trigonal Ru3Pt3Ga in #156 / r2SCAN meta-GGA / E_form: -0.22 eV/atom
monoclinic Y2Mn4C5 in #12 / r2SCAN meta-GGA / E_form: -0.18 eV/atom